Calculated properties

With r2SCAN meta-GGA, we obtain for Ag2Sc2S3Se (C2) (-2% biaxial strain in the (001) plane) a lowest optical-branch frequency at the BZ center (negative for an imaginary mode) of 20.85 1/cm, an ε_∞ (isotropic average) of 6.090 and a direction-averaged n(0) of 2.468. Calculations on BiAlSe3 (R3m) with DFT-LDA yield a lowest optical-branch frequency at the BZ center (negative for an imaginary mode) of 51.73 1/cm. With r2SCAN meta-GGA, we obtain for NbMoN2 (Pnnm) a volume per atom of 10.4 A^3/atom. Calculations on HgHfBr6 (R-3) with HSE06 hybrid DFT yield a calculated band gap E_g of 2.50 eV. Calculations on Al5P4Sb (I-4m2) with r2SCAN meta-GGA (remark: doubtful) yield an effective mass of electrons of 0.36 m₀. Calculations on Sb2Se2Te (R-3m) (-3% uniaxial strain along [0001], other dimensions held) with rev-vdW-DF2 (remark: doubtful: the gap is so narrow that the bands may be crossed or inverted) yield a calculated minimum direct energy gap of 0.056 eV. With GGA-PBEsol, we obtain for K4ZnSb2 (R-3m) (+2% biaxial strain in the (10-10) plane) (remark: doubtful) a static ε_r of 9.1. Calculations on MgHgPb2P4 (I-4) with HISS+SOC yield a reciprocal of the direction-averaged inverse hole effective mass of 0.125 m₀.